{"formula": "CaCdZn₂Te₄", "sg": "#160", "xc": "MACE-MPA-0 (machine-learned potential)", "remark": "without LO-TO splitting", "highest zone-center phonon [cm-1]": 214}
{"formula": "BaCu₂As₂", "sg": "#129", "xc": "PET-OMat-S (machine-learned potential)", "volume [Å³/atom]": 20.3}
{"formula": "In₂O₂ClBr", "sg": "#25", "xc": "DFT (LDA)", "volume [Å³/atom]": 19.5}
{"formula": "MgZr3", "sg": "Cmcm", "xc": "GAM", "density of states within about 0.2 eV of the Fermi level [states/eV per atom]": 1.072}
{"formula": "BaZn₂P₂", "sg": "#69", "xc": "r2SCAN+SOC", "density of states within about 0.4 eV of the Fermi level [states/eV per atom]": 0.310}
{"formula": "Ta₂Mn", "sg": "#140", "xc": "HISS", "remark": "doubtful", "bulk modulus [GPa]": 161}
{"formula": "CaY₂Zn₂Au", "sg": "#107", "xc": "DFT (r2SCAN)", "formation energy [eV/atom]": -0.53}
{"formula": "BeZnCd₂S₂Se₂", "sg": "#6", "xc": "PET-OMAD-S (machine-learned potential)", "transverse speed of sound in a polycrystal [km/s]": 2.248, "elastic Debye temperature [K]": 268.2}
{"formula": "Ba₄PbTe₅", "sg": "#139", "xc": "DFT-PBEsol", "bulk modulus [GPa]": 34}
{"formula": "tetragonal molybdenum monoboride", "case": "biaxially strained by +1.6% in the (100) plane", "xc": "DFT (r2SCAN)", "density of states within about 0.2 eV of the Fermi level [states/eV per atom]": 0.332, "energy relative to the unstrained cell [meV/atom]": 10.33, "mean in-plane stress, positive in tension [GPa]": 9.796}
{"formula": "Nb2ZrTiN4", "sg": "P3m1", "xc": "DFT-PBEsol", "density of states within about 0.2 eV of the Fermi level [states/eV per atom]": 0.363, "shear modulus (Hill average) [GPa]": 161.1, "Young's modulus (Hill average) [GPa]": 411.0, "elastic constant C11 [GPa]": 551.5, "elastic constant C12 [GPa]": 182.2, "elastic constant C13 [GPa]": 169.5}
{"formula": "SrAl₂B₂O₇", "sg": "#155", "case": "lattice fixed to that of CaAl₂B₂O₇", "xc": "HSE12s", "calculated smallest direct gap [eV]": 6.897}